{"compound": "rhombohedral potassium sodium lead oxide K3NaPb4O6", "space_group": "R3", "method": "DFT-r2SCAN", "formation enthalpy [eV per atom]": -1.40}
{"compound": "monoclinic lithium tantalum sulfide LiTaS2", "space_group": "P21/m", "method": "DFT-r2SCAN", "total magnetic moment per atom [μB/atom]": 0.00}
{"compound": "triclinic LiWO2(PO4)", "space_group": "P1", "method": "TASK", "calculated bandgap [eV]": 3.08}
{"compound": "orthorhombic bismuth telluride iodide", "space_group": "Pnma", "method": "r2SCAN+rVV10", "me* [m_0]": 0.32}
{"compound": "monoclinic Cs2HI3Cl2", "space_group": "C2/m", "method": "vdW-DF-cx", "V/N [Å³/atom]": 37.4}
{"compound": "LiMgN", "space_group": "Pnma", "method": "r2SCAN+rVV10 with independent particles and HSE06's gap, where absorption reaches 1 per μm", "absorption onset (α = 1 μm⁻¹) [eV]": 3.62}
{"compound": "cubic Sc-Ir-Zn compound ScIrZn2", "space_group": "Fm-3m", "method": "DFT-PBEsol", "V/N [Å³/atom]": 14.7}
{"compound": "LiBaF3", "space_group": "Pm-3m", "method": "DFT-HSE06", "remark": "without LO-TO splitting", "highest optical phonon frequency at Γ [cm^-1]": 360}
{"compound": "hexagonal titanium tungsten carbide Ti2WC3", "space_group": "P63/mmc", "method": "DFT-r2SCAN", "total magnetic moment per atom [μB/atom]": 0.00}
{"compound": "orthorhombic Cr2Se2BrCl", "space_group": "Pmm2", "method": "r2SCAN+rVV10", "highest hole effective mass in any crystal direction [m_0]": 12.24, "splitting between the top two valence bands at the VBM [eV]": 0.23, "minimum interband spacing to the next-higher band over near-edge electron states [eV]": 0.01, "smallest separation ΔE_min to the next band for near-edge hole states [eV]": 0.15}
{"compound": "SnGeF6", "space_group": "R-3", "method": "r2SCAN+rVV10", "calculated bandgap [eV]": 4.51}
{"compound": "orthorhombic RbHClF", "space_group": "Ima2", "method": "DFT-r2SCAN", "theoretical density [g/cm3]": 2.68, "E_hull (compound itself excluded from the hull) [meV/atom]": 3}
{"compound": "monoclinic LiSbO2", "space_group": "C2/c", "method": "DFT-r2SCAN", "static relative permittivity": 24.8}
{"compound": "rhombohedral thallium thulium oxide TlTmO2", "space_group": "R-3m", "method": "DFT-r2SCAN", "remark": "4f moments left out", "total magnetic moment per atom [μB/atom]": 0.00}
{"compound": "monoclinic potassium disilicate", "space_group": "Cc", "method": "r2SCAN+rVV10", "formation enthalpy [eV per atom]": -2.77, "measured": "K2Si2O5 (phase not stated): formation enthalpy -593.5 kcal/mol, or -2.8596 eV/atom (298 K, crystalline, from the elements)"}
{"compound": "orthorhombic vanadium monoxide", "space_group": "Pmmn", "method": "r2SCAN+rVV10", "conduction-band density of states effective mass [m_0]": 1.94, "smallest principal value of the conduction-band effective mass tensor [m_0]": 0.50, "effective electron mass mn* in the direction of largest mass [m_0]": 1.97, "interband spacing to the next-higher band at the electron band edge [eV]": 0.03, "valence-band DOS effective mass [m_0]": 10.06, "lowest hole effective mass in any crystal direction [m_0]": 1.86}